{"formula": "CsF₂O₂Ta", "sg": "P4/mmm", "xc": "r2SCAN+rVV10", "magnetization M [μB per atom]": 0.00}
{"formula": "BaRbSi₄", "sg": "C222₁", "xc": "DFT (r2SCAN)", "magnetization M [μB per atom]": 0.00}
{"formula": "Cl₆CsNiW", "sg": "P6̄m2", "xc": "r2SCAN+U+rVV10", "magnetization M [μB per atom]": 0.00}
{"formula": "CsYMgTe3", "sg": "Cmcm", "xc": "DFT (r2SCAN)", "magnetization M [μB per atom]": 0.00}
{"formula": "botallackite (ClCu₂H₃O₃)", "xc": "r2SCAN+rVV10", "magnetization M [μB per atom]": 0.00}
{"formula": "F₂NpO", "sg": "P6₃/mmc", "xc": "r2SCAN+rVV10", "magnetization M [μB per atom]": 0.00}
{"formula": "EuF₄Mg", "sg": "Cmc2₁", "xc": "DFT-PBE", "magnetization M [μB per atom]": 1.17}
{"formula": "CsInO₂", "sg": "I4̄2d", "xc": "DFT-PBE", "magnetization M [μB per atom]": 0.00}